In3Sb [Pmm2], (100) plane strained biaxially by -3.6%, remaining dimensions unchanged | PBE | average in-plane normal stress (+ tensile, − compressive) -3.655 GPa
Cu2SrO3 [Cmmm], (001) plane strained biaxially by -3%, remaining dimensions unchanged | PBE (remark: doubtful) | average in-plane normal stress (+ tensile, − compressive) -14.32 GPa
half-Heusler titanium cobalt antimonide, under biaxial strain of -1% in the (111) plane | revPBE (remark: doubtful) | average in-plane normal stress (+ tensile, − compressive) -2.391 GPa
VTaN2 [P-6m2], (10-10) plane strained biaxially by +2.4%, remaining dimensions unchanged | PBE | average in-plane normal stress (+ tensile, − compressive) 17.98 GPa
BaSrZr2O6 [Amm2], -1.5% biaxial strain in the (010) plane | PBE | average in-plane normal stress (+ tensile, − compressive) -4.598 GPa
Ni2CoCu3P3 [Amm2], under biaxial strain of -1% in the (010) plane | PBE (remark: doubtful) | average in-plane normal stress (+ tensile, − compressive) -1.917 GPa
Sn2ZnCdO6 [R3], under biaxial strain of -2.25% in the (10-10) plane | PBEsol | average in-plane normal stress (+ tensile, − compressive) -5.091 GPa
PtV6Si [Pm-3], (001) plane strained biaxially by -2.25%, remaining dimensions unchanged | PBE | average in-plane normal stress (+ tensile, − compressive) -12.32 GPa